With MACE-MPA-0+D3(BJ) (machine-learned potential), we obtain for ZnCdIn4O8 [#216] a B0 of 137 GPa.